First-principles data

## Os2YGeAs (I4mm)
LDA results
remark: doubtful: it includes the strain energy of another functional's geometry
formation energy from the elements: -0.42 eV/atom

## Pd2AsTe (P-6m2)
MACE-MPA-0 (machine-learned potential) results
formation energy from the elements: -0.31 eV/atom

## Al3P2As (C222)
r2SCAN results
formation energy from the elements: -0.71 eV/atom

## Na2HOCl (P21/m)
PBEsol results
formation energy from the elements: -1.56 eV/atom

## WNbS3Se (P3m1)
r2SCAN+D3(BJ) results
formation energy from the elements: -1.04 eV/atom

## ordered Si0.5Sn0.5 (Cm)
r2SCAN results
formation energy from the elements: 0.45 eV/atom

## BiSbIn2O6 (R3)
BEEF-vdW results
formation energy from the elements: -1.42 eV/atom

## Ga2SbTe4 (I4/m)
LDA results
remark: doubtful: it includes the strain energy of another functional's geometry
formation energy from the elements: -0.09 eV/atom

## BeLiAs (P63mc)
HSE06 results
remark: doubtful: it includes the strain energy of another functional's geometry
formation energy from the elements: -0.57 eV/atom

## Zr6C2N (P-31m)
optB88-vdW results
formation energy from the elements: -0.90 eV/atom

## Cs2H2FI3 (Fmm2)
HSE06 results
formation energy from the elements: -1.30 eV/atom

## ordered Hf0.5Zr1.5GeN (P3m1)
PBEsol results
formation energy from the elements: -1.30 eV/atom

## AlCa2NO2 (Cmc21)
MS1 results
formation energy from the elements: -2.35 eV/atom

## BaMg2PtAu (I4mm)
MACE-MPA-0 (machine-learned potential) results
formation energy from the elements: -0.69 eV/atom

## MoTi2NbB4 (Amm2)
r2SCAN+D3(BJ) results
formation energy from the elements: -0.90 eV/atom

## Al3MoY2 (R-3m)
rSCAN results
remark: doubtful: it includes the strain energy of another functional's geometry
formation energy from the elements: -0.45 eV/atom

## ordered ScMoSn0.75Ge0.25 (I4mm)
AM05 results
remark: doubtful: it includes the strain energy of another functional's geometry
formation energy from the elements: -0.32 eV/atom

## ZnIrCu2 (P4/mmm)
AM05 results
remark: doubtful: it includes the strain energy of another functional's geometry
formation energy from the elements: -0.07 eV/atom

## Ga2Mg2O5 (R3m)
PBEsol results
formation energy from the elements: -2.22 eV/atom

## HfZrBi2S2 (Imm2)
r2SCAN results
formation energy from the elements: -0.90 eV/atom

## chalcopyrite magnesium silicon arsenide (I-42d)
LDA results
formation energy from the elements: -0.31 eV/atom

## Zn2AuRhPt2 (I4/mmm)
PET-OMAD-S (machine-learned potential) results
formation energy from the elements: -0.30 eV/atom

## Al4AgNi2Ru (P4/mmm)
SevenNet-0 (machine-learned potential) results
formation energy from the elements: -0.54 eV/atom

## Zn2Pt3Sr (P6/mmm)
r2SCAN results
formation energy from the elements: -0.83 eV/atom

## SnCaAg2S4 (I-42m)
HSE06 results
formation energy from the elements: -0.78 eV/atom

## Mo2WVS6Se2 (P1)
LDA results
remark: doubtful: it includes the strain energy of another functional's geometry
formation energy from the elements: -0.96 eV/atom

## AlIr2VY (I-4m2)
AM05 results
formation energy from the elements: -0.66 eV/atom

## CdAu2Zr3 (P4/mmm)
PET-OMat-S (machine-learned potential) results
formation energy from the elements: -0.38 eV/atom

## Zr2MoSe3Te3 (Cm)
PBEsol results
remark: not the ground state; doubtful: it includes the strain energy of another functional's geometry
formation energy from the elements: -0.74 eV/atom

## CdMg5O6 (P-6m2)
r2SCAN results
formation energy from the elements: -2.61 eV/atom

## RbNa4AuP2 (R-3m)
PBEsol results
formation energy from the elements: -0.40 eV/atom

## Pd2ScSi2 (I4/mmm)
LDA results
remark: doubtful: it includes the strain energy of another functional's geometry
formation energy from the elements: -0.88 eV/atom